Computed values

HSE06 hybrid DFT run on interstitial H near the interface of amorphous HfO2 on amorphous SiO2, 2.3 Å into the amorphous SiO2 from interface 2, bonded to 1 O at charge +1, bonded to 1 Si at charge -1 (remark: one site in one model; not converged with the cell's size; its depth differs with its charge; this method missed its lab check) finished: E(+1/-1) − EV, with EV of amorphous HfO₂ = 3.74 eV, trap depth below the conduction band of amorphous HfO₂, +1/-1 transition = 1.81 eV, E(+1/-1) − EV, with EV of amorphous SiO₂ = 4.24 eV, trap depth below the conduction band of amorphous SiO₂, +1/-1 transition = 3.24 eV
HSE06 hybrid DFT run on O vacancy in the vicinity of the a-Al₂O₃/a-HfO₂ interface, 3.1 Å into the amorphous Al2O3 from interface 2, at a site bonded to 3 Al (remark: one site in one model; the defect moves or rebonds away from this site; not converged with the cell's size; a lower structure may be missing; this method missed its lab check) finished: E(+2/0) − EV, with EV of amorphous HfO₂ = 3.92 eV, trap depth below the conduction band of amorphous HfO₂, +2/0 transition = 1.63 eV, E(+2/0) − EV, with EV of amorphous Al₂O₃ = 3.80 eV, trap depth below the conduction band of amorphous Al₂O₃, +2/0 transition = 1.64 eV